Computed values

Be2NH (R-3m, rhombohedral), type: chalcopyrite / SCAN / relative energy of the chalcopyrite form: 131 meV per atom